Computed values

| Compound | Symmetry | Case | Functional | Remark | Formation energy [eV] |
|---|---|---|---|---|---|
| cubic rhenium trioxide | - | neutral Re vacancy defect (VRe), 32-atom cell, Re-rich growth conditions | LAK | doubtful: it includes the strain energy of another functional's geometry | 12.73 |
| Ga₂AlPAs₂ | I4̄m2 | neutral Al-on-P antisite (AlP), +2% biaxial epitaxial strain on (001) (ordered-phase indexing), 30-atom simulation cell, elemental phases as reference | PET-OMat-S (machine-learned potential) | - | 2.30 |